Calculated properties

1. α-cristobalite SiO2(101) with 4.9 single silanols per nm², band of the bend of CH bonded to two C and Ir (mixed with the skeletal bend at CH bonded to two C and Ir; the 2nd highest in wavenumber of 5 such; one mode per cell) at the reacting site after the step O-H* + Ir(MeCp)(chd) → O-Ir(chd)* + MeCpH (chd = 1,3-cyclohexadiene), 1.6 nm² cell: r2SCAN+rVV10 (remark: such values missed their lab check in r2SCAN+rVV10; the product may have lower forms) ω_harm 1038 cm-1
2. wurtzite AlN, interstitial N paired with interstitial N (N_{i}–N_{i}), charge -1, C1 symmetry, local vibrational mode: the 2nd highest of 3 found about its light atoms, mainly a stretch of N-N: RPBE at r2SCAN's lattice (remark: the defect has a further local mode, which wasn't calculated) harmonic vibrational wavenumber 1105 cm-1
3. bare (110)-oriented Mo, band of the symmetric C-H stretch of CH3 bonded to In (one mode per cell) at the reacting site after the step InMe3 → InMe2* + Me*, 1.1 nm² supercell: r2SCAN+rVV10 (remark: such values missed their lab check in r2SCAN+rVV10; the product may have lower forms) ω_harm 3027 cm-1, anharmonicity-corrected wavenumber (Morse model) 2898 cm-1, harmonic wavenumber with deuterium substituted for hydrogen 2167 cm-1
4. hydroxylated monoclinic ZrO2(001), with 7.5 bridging OH per nm², band of the bend of OH bonded to Mo and two Zr (mixed with the bend of OH bonded to two Zr; the higher in wavenumber of 2 such; one mode per cell) at the reacting site after the step O-H* + MoO2Cl2 → O-MoO2Cl* + HCl, 1.1 nm² cell: r2SCAN+rVV10 (remark: such values missed their lab check in r2SCAN+rVV10; the product may have lower forms) ω_harm 769 cm-1
5. otherwise H-covered Si(001)-2×1, band of the Ge-C stretch of CH3 bonded to Ge (one mode per cell) at the reacting site after the step SiH3CH3(g) → SiH3* + CH3* (at the two atoms of one dimer (bare Ge and bare Ge)), 2.4 nm² cell: rev-vdW-DF2 (remark: the product may have lower forms) ω_harm 546 cm-1
6. aminated monoclinic HfO2(001) with surface densities of 3.8 bridging NH2/nm² and 3.8 bridging OH/nm², band of the wag of NH2 bonded to two Hf (mixed with the Mo-O stretch of O bonded to Hf and Mo; one mode per cell) at the reacting site after the step N-H* + MoO2Cl2 → N-MoO2Cl* + HCl, 1.1 nm² supercell: r2SCAN+rVV10 (remark: such values missed their lab check in r2SCAN+rVV10; the product may have lower forms) ω_harm 785 cm-1
7. ZB ZnS(110) at a coverage of 1 H2S per top-layer Zn (2/3 as H2S*, 1/3 as SH* + H*), band of the wag of SH2 bonded to Zn (mixed with the rock of SH2 bonded to Zn; the lower in wavenumber of 2 such; one mode per cell) at the reacting site after the step S-H* + SiMe3(NMe2) → S-SiMe3* + HNMe2, 1.2 nm² supercell: rev-vdW-DF2 (remark: the product may have lower forms) ω_harm 506 cm-1
8. tetragonal HfSiO4 (space group I41/amd), B substitutional on Si paired with a Si-on-Hf antisite defect (B_{Si}–Si_{Hf}), charge -1, Cs symmetry, local vibrational mode: the 2nd highest of 3, mainly a stretch of O-B, in a phonon gap: HSE06 at r2SCAN's lattice (remark: its lab check passed, but had no case like this) harmonic frequency calculated in the 96-atom host supercell with one k-point 842 cm-1
9. amorphous InGaZnO4 with 6.9 OH/nm², band of the bend of OH bonded to Ga and In (the 2nd highest in wavenumber of 3 such; one mode per cell) at the reacting site before the step O-H* + O-AlMe2* → (O)2AlMe* + CH4 (earlier: AlMe3 monomer binds at O-H and loses Me as CH4), 1.2 nm² supercell: DFT-PBEsol (remark: such values missed their lab check in r2SCAN+rVV10; one small patch, and a learned potential made the glass) ω_harm 795 cm-1
10. sapphire (Al2O3), C substitutional on O paired with a Si substitutional on Al (C_{O}–Si_{Al}), charge +2, C1 symmetry, local vibrational mode: the only one, shared by the defect's C and Si: PBEsol at r2SCAN's lattice (remark: its lab check passed, but had no case like this) harmonic frequency calculated in the 80-atom host supercell with one k-point 938 cm-1
11. 2H-MoS2 (space group P63/mmc), F on S's site next to interstitial H, 2H polytype, at the measured lattice, charge -1, Cs symmetry, local vibrational mode: the highest of 4: RPBE harmonic vibrational wavenumber 1200 cm-1
12. wurtzite ZnO, Si substitutional on Zn paired with a Zn vacancy (Si_{Zn}–V_{Zn}), charge 0, C1 symmetry, local vibrational mode: the 2nd highest of 5 found about its light atoms, mainly a stretch of O-Si: RPBE at r2SCAN's lattice (remark: its lab check passed, but had no case like this; further local modes may be missing) harmonic vibrational wavenumber 809 cm-1
13. amorphous Si3N4 with 4.3 NH2 and 4.3 NH per nm², band of the N-H stretch of weakly hydrogen-bonded NH bonded to Hf and two Si (one mode per cell) at the reacting site after the step N-H* + Hf(NMe2)4 → N-Hf(NMe2)3* + HNMe2, 1.2 nm² cell: DFT-PBEsol (remark: such values missed their lab check in r2SCAN+rVV10; one small patch, and a learned potential made the glass; the product may have lower forms) ω_harm 3116 cm-1
14. bare (110)-oriented W, band of the antisymmetric Mo-Cl stretch of Cl bonded to Mo and W (one mode per cell) at the reacting site after the step MoCl5 → MoCl4* + Cl*, 1.1 nm² supercell: r2SCAN+rVV10 (remark: such values missed their lab check in r2SCAN+rVV10; the product may have lower forms) ω_harm 306 cm-1
15. zincblende InP, O substitutional on P paired with a P-on-In antisite defect (O_{P}–P_{In}), charge +3, C3v symmetry, local vibrational mode: the highest of 5 found about its light atoms, mainly a stretch of P-O: HSE06 at r2SCAN's lattice harmonic frequency calculated in the 64-atom host supercell with one k-point 1112 cm-1
16. bare (0001)-oriented Ru, loss peak (mostly the symmetric stretch of H bonded to Ru and Si) in the infrared difference spectrum (after less before, reacting groups only, field normal to the surface, 20 cm-1 line width) of the step SiH2Cl* → SiH2* + Cl* (earlier: SiH2Cl2 dissociates at its bond to Cl), 1.0 nm² supercell: r2SCAN+rVV10 (remark: such values missed their lab check in r2SCAN+rVV10; two H had left the Si atom beforehand, which the equation doesn't show; the product may have lower forms) ω_harm 1843 cm-1
17. wurtzite GaN, interstitial N paired with interstitial N (N_{i}–N_{i}), charge 0, C1 symmetry, local vibrational mode: the 2nd highest of 7 found about its light atoms, mainly a stretch of N-N: DFT (r2SCAN) harmonic vibrational wavenumber 1185 cm-1, harmonic wavenumber ν̃ with both of the defect's nitrogen-14 atoms replaced by nitrogen-15 1164 cm-1, harmonic LVM frequency (¹⁵N instead of ¹⁴N on one atom 1.36 Å away from the defect nitrogen) 1169 cm-1
18. bare Al(111), band of the symmetric Mo-O stretch of O bonded to Al and Mo (one mode per cell) at the reacting site after the step MoO2Cl2 → MoO2Cl* + Cl*, 1.1 nm² cell: r2SCAN+rVV10 (remark: such values missed their lab check in r2SCAN+rVV10; the product may have lower forms) ω_harm 679 cm-1
19. bare Au(111), gain peak (mostly the symmetric C-H stretch of CH3 bonded to N) in the infrared difference spectrum (after less before, reacting groups only, field normal to the surface, 20 cm-1 line width) of the step SiMe3(NMe2) → SiMe3* + NMe2*, 1.2 nm² cell: r2SCAN+rVV10 (remark: such values missed their lab check in r2SCAN+rVV10; the real surface's full reconstruction is left out; the product may have lower forms) ω_harm 2930 cm-1
20. zincblende GaAs, N substitutional on As paired with a Te substitutional on As (N_{As}–Te_{As}), charge +1, Cs symmetry, local vibrational mode: the highest of 3, mainly a stretch of Ga-N: PBEsol at r2SCAN's lattice harmonic frequency calculated in the 64-atom host supercell with one k-point 478 cm-1
21. zincblende CdTe, Te vacancy paired with H at an interstitial site (V_{Te}–H_{i}), charge -1, C2v symmetry, local vibrational mode: the 2nd highest of 3, a bend or wag of H across its bonds to Cd and Cd: DFT (r2SCAN) (remark: the cell may be too small) harmonic vibrational wavenumber 573 cm-1, harmonic frequency calculated in the 64-atom host supercell with one k-point 563 cm-1, harmonic wavenumber with deuterium substituted for the hydrogen atom of the defect 407 cm-1
22. bare (111)-oriented Ir, band of the skeletal bend at C bonded to three C and Pt (mixed with the rock of CH2 bonded to C and Ir; the 3rd highest in wavenumber of 3 such; one mode per cell) at the reacting site after the step Pt(MeCp)Me3 → C9H15Pt* + H* (Pt(MeCp)Me3 dissociates at a C-H bond of the ring's methyl), 1.0 nm² supercell: DFT-PBEsol (remark: such values missed their lab check in r2SCAN+rVV10; the product may have lower forms) ω_harm 327 cm-1
23. diamond(111), with one H on each top C atom, band of the torsion of CH3 bonded to N (the higher in wavenumber of 2 such; 3 modes per cell) at the reacting site after the step C-H* + Hf(NMe2)4 → C-Hf(NMe2)3* + HNMe2, 0.9 nm² cell: rev-vdW-DF2 (remark: the product may have lower forms) intensity-weighted average harmonic wavenumber 359 cm-1
24. bare p(2x2) Ge(100) slab with buckled Ge–Ge dimers, band of the C-H stretch of CH2 bonded to C and N (the lower in wavenumber of 2 such; one mode per cell) at the reacting site after the step Hf(NEtMe)4 → Hf(NEtMe)3* + NEtMe*, 1.3 nm² supercell: DFT-PBEsol (remark: another conformer than in r2SCAN+rVV10; the product may have lower forms) ω_harm 2822 cm-1